First-principles data

Task: estimate the r²SCAN+rVV10 result for layered hexagonal (held flat) Zn0.67Mg0.33O with Be on 4.17% of the cation sites (stress-free, one quasi-random Zn30Mg16Be2O48 cell).
Answer: effective coordination number of O 4.3 and average bond length of O 1.994 Å

Task: estimate the DFT (r2SCAN) result for Br interstitial migration in copper (Cu) (No. 225) (on the way Br takes a site of Cu and pushes that atom out, at the highest saddle for diffusion in three dimensions, Br next to 12 Cu, host Cu displaced off the lattice sites).
Answer: closest Br-Cu contact 2.46 Å and d(Br–V_Cu) with the vacancy at the nearest ideal Cu site 0.21 Å

Q: What does HSE06 on r²SCAN geometries give for an O atom (bonded to 2 In and 2 Zn at 1.97 to 2.33 Å) in amorphous indium-zinc oxide (1:5 In:Zn) (defect-free, quenched sample 6) (remark: such values missed their lab check; a learned potential made the glass)?
A: The nuclear quadrupole coupling constant C_Q of ¹⁷O is 1.78 MHz.

Task: estimate the transition-state theory with Eckart tunneling on PBE0-D3(BJ)//ωB97X-D3(BJ) result for the gas-phase reaction Co(tmeda)Cl2 + SiH(CH3)3 → CoH(tmeda)Cl + SiCl(CH3)3 (tmeda: tetramethylethylenediamine) (remark: not checked against measurements).
Answer: log₁₀ of the second-order rate constant (cm³ molecule⁻¹ s⁻¹) in the infinite-pressure limit at 100 °C -29.3, log₁₀ of the second-order rate constant (cm³ molecule⁻¹ s⁻¹) in the infinite-pressure limit at 200 °C -26.5, log₁₀ of the second-order rate constant (cm³ molecule⁻¹ s⁻¹) in the infinite-pressure limit at 300 °C -24.6 and log₁₀ of the second-order rate constant (cm³ molecule⁻¹ s⁻¹) in the infinite-pressure limit at 400 °C -23.3

Q: What does DFT (r2SCAN) give for Hf_Ru substitutional defect in amorphous Ru37Ta37N26 (mean over sites) (remark: not checked against measurements; a learned potential made the glass; some hops end in hardly any well; some hops differ from the host atom's; only 1 site gave a value; sites were chosen for an easy hop of the host's atom)?
A: The ΔE_a vs Ru self-diffusion, vacancy hop (barrier difference − binding) is -1.43 eV.

Q: What does harmonic transition-state theory on optB88-vdW//rev-vdW-DF2 give for the surface reaction HCOOH* → HCO* + OH* on Rh(111) precovered with 1.9 (EtCp)/nm² (1.57 nm² cell) (remark: the same calculation in rev-vdW-DF2 missed its lab check on clean surfaces' barriers)?
A: The decadic logarithm of the forward rate coefficient in s⁻¹ at 200 °C is 8.6, the decadic logarithm of the forward rate coefficient in s⁻¹ at 300 °C is 9.3, the decadic logarithm of the forward rate coefficient in s⁻¹ at 400 °C is 9.7 and the log10 of the reverse rate constant in s⁻¹ at 300 °C, per site at unit coverages is 7.7.

Q: What does RPBE//rev-vdW-DF2 give for dissociation of adsorbed SiH2I2 into SiHI2* and H* on Si-terminated Mo3Si(110) bearing 3.7 PF3 per nm² (1.35 nm² cell) (remark: the layer rearranges into a higher form than its reference, and a lower one may exist; the saddle is mainly another motion than the bond's breaking; the reactant is unbound in this method, so this means little; the top lies below the separated reactants or products)?
A: The E_a from the adsorbed reactant is -0.01 eV.

Q: What does optB88-vdW//rev-vdW-DF2 give for SiH4(ad) → SiH3(ad) + H(ad) on RuSi(110) (CsCl prototype, Ru/Si-terminated) with PF3 precoverage 3.1 nm⁻² (0.97 nm² cell) (remark: not checked against measurements)?
A: The reaction energy with each species adsorbed separately is -0.18 eV.

Q: What does HSE06 on r²SCAN geometries give for an O atom (bonded to 3 In; 3.09 Å from the defect) at interstitial H (charge -1; as a hydroxyl; nearest metals Ga at 2.4 Å, Ga at 2.6 Å, Ga at 2.6 Å, In at 2.7 Å and In at 3.4 Å) in amorphous indium-gallium oxide (1:1 In:Ga) (remark: such values missed their lab check; a learned potential made the glass; metals trap two of the electrons, and in HSE06 such forms are almost never as stable as charge +1)?
A: The nuclear quadrupole coupling constant C_Q of ¹⁷O is 4.38 MHz.

Q: What does binary-encounter-Bethe (BEB) theory on G0W0 levels//ωB97X-D3(BJ) give for gaseous InMe(tBu) (name: (tert-butyl)(methyl)indium) (remark: not checked against measurements)?
A: The electron-impact TICS at 50 eV is 19.7 Å², the electron-impact TICS at 70 eV is 20.6 Å², the electron-impact TICS at 100 eV is 19.8 Å², the electron-impact TICS at 200 eV is 15.6 Å², the electron-impact TICS at 500 eV is 9.21 Å² and the electron-impact TICS at 1000 eV is 5.61 Å².

Q: What does ωB97M-V//ωB97X-D3(BJ) give for the gas-phase dissociation MgCl(NEtMe)⁺ → Mg(NEtMe) + Cl⁺ (remark: not checked against measurements)?
A: The 0 K dissociation energy is 10.50 eV.

Q: What does hybrid DFT (HSE06) give for a technetium dopant on a gallium site in beta-Ga₂O₃ (charge +2, spin 1, on the Ga site with 6 O at a mean 2.00 Å, about C1 symmetry, nucleus: Tc with 6 O at 1.84 to 2.05 Å, part of the defect and with the most spin) (remark: not checked against measurements)?
A: The quadrupole coupling constant C_Q of ⁹⁹Tc is 37.4 MHz and the nuclear quadrupole coupling asymmetry η is 0.41.

Task: estimate the DFT (LDA) result for anatase TiO2 co-doped with 1 Pb and 2 Ta on Ti sites per 16 formula units (lowest arrangement found, stress-free, space group P1) (remark: not checked against measurements).
Answer: theoretical band gap 0.9 eV

Q: What does hybrid DFT (HSE06) give for the S_N–Li_Ga center in gallium mononitride (GaN) (charge 0, spin 1/2, about Cs symmetry, nucleus: Li with 3 N at 1.91 to 2.23 Å and 1 S at 2.25 Å, part of the defect, 2.23 Å from the atom with the most spin)?
A: The ⁷Li principal hyperfine coupling constant of smallest magnitude is -2.02 MHz, the ⁷Li A-tensor eigenvalue with the second-largest absolute value is -2.19 MHz and the largest-magnitude principal value of the ⁷Li hyperfine tensor is 7.87 MHz.

Q: What does rev-vdW-DF2 give for Co(Me-amd)2 adsorbed on Si-terminated CoSi2(111) precovered with 6.1 I per nm² (1.49 nm² cell, Me-amd: N,N'-dimethylacetamidinate) (remark: an adsorbed state may be short-lived; the search may have missed a lower arrangement of the layer)?
A: The net Bader charge of the adsorbate is 0.25 e, the adsorbate-induced work function change is -0.90 eV and the maximum harmonic vibrational wavenumber of the adsorbate is 3047 cm^-1.

Task: estimate the LAK + defect scattering theory result for an additional atom of aluminum in AlCu3 (No. 59) (having taken the site of one Cu, which it pushed off, with the a axis shorter than b) (remark: not checked against measurements; may not be converged with the cell's size; a host atom left its site as it relaxed; may depend on the cell's size; another form has nearly the same energy).
Answer: direction-averaged residual resistivity per atomic percent in the dilute limit 8.61 μΩ cm per at.%

Task: estimate the RPBE result for a Si dangling bond back-bonded to three Si atoms near the HfSiO4/Si(001) interface (0.6 Å into the Si from interface 1, the upper (001) face of Si against HfSiO4, total charge 0, reaction: Si• + H2S → Si-SH + H) (remark: one path at one site in one model; the released atom ends up bonded, not free; an end point may not be fully relaxed; the path dips below its start; not checked against measurements).
Answer: reaction energy, ΔE 0.12 eV

Task: estimate the DFT-PBEsol result for a single nickel adatom at an A-type step, with its square microfacet, on Ag(111) (remark: the same calculation in r2SCAN+rVV10 missed its lab check on metal adatoms; functionals disagree on its spin).
Answer: adsorption energy at the step foot, relative to the free atom (negative = bound) -3.957 eV

Q: What does r²SCAN+rVV10 give for rearranged clean β-Si3N4(0001) + 9.3 adsorbed HF per nm² (1.50 nm² cell) (remark: a rebuilt layer, which a real surface needn't reach)?
A: The number of broken back bonds per cell is 13.

Q: What does r²SCAN on HSE06 geometries give for the Ti_Al–Si_Al center in aluminium nitride (AlN) (charge -1, spin 3/2, about C1 symmetry)?
A: The spin population summed over all Al atoms is 0.58 electrons, the spin population summed over all N atoms is 0.56 electrons, the spin population summed over all Si atoms is 0.04 electrons and the spin population summed over all Ti atoms is 1.82 electrons.

Q: What does hybrid DFT (HSE06) give for the H_i–Hf_Ge center in alpha-quartz germanium(IV) oxide (charge 0, spin 1/2, about C1 symmetry, nucleus: O with 2 Ge at 1.73 to 1.78 Å, 1.78 Å from the atom with the most spin) (remark: this charge is never the stable one)?
A: The atomic p spin population ρ_p (PAW sphere) is 0.016 electrons.

Q: What does PBEsol on HSE06 geometries give for F on O's site next to Mg on Al's site in α-Al2O3 (R-3c) (charge +1, spin 1/2, about C1 symmetry, nucleus: F with 2 Al at 1.88 to 2.06 Å and 1 Mg at 1.93 Å, part of the defect, 4.11 Å from the atom with the most spin) (remark: HSE06, which gave the structure, may spread the hole too far; in a test radical the isotropic part was over 25% off the all-electron value)?
A: The isotropic ¹⁹F hyperfine coupling constant is -0.85 MHz and the ¹⁹F dipolar hyperfine coupling T (A∥ = A_iso + 2T) is 0.77 MHz.

Q: What does r²SCAN on HSE06 geometries give for Pt_Zn in zinc monoxide (ZnO) (charge -1, spin 1/2, about Cs symmetry, nucleus: Pt with 3 O at 2.04 to 2.29 Å and 2 Zn at 2.67 to 2.68 Å, part of the defect and with the most spin) (remark: transition-metal guests' couplings missed their lab check; much of the isotropic part may be the PAW potential's error; the orbital term is left out, and may be large; in a test radical the isotropic part was over 25% off the all-electron value)?
A: The A_iso(¹⁹⁵Pt) is 3842 MHz.

Task: estimate the HSE06 on r²SCAN geometries result for an In atom (neighbours O at 2.05, 2.11, 2.16 and 2.19 Å; H at 1.88 Å; nearest metal In at 3.25 Å; 1.88 Å from the defect) at interstitial H (charge -1; as H on metal; nearest metals In at 1.9 Å, In at 2.7 Å, In at 2.9 Å, In at 3.1 Å and In at 3.2 Å) in In2O3 in the amorphous state (remark: such values missed their lab check, which had only other elements; a learned potential made the glass; usually not the lowest form at this charge).
Answer: ¹¹⁵In quadrupolar coupling constant C_Q 201 MHz and asymmetry parameter of the nuclear quadrupole interaction 0.70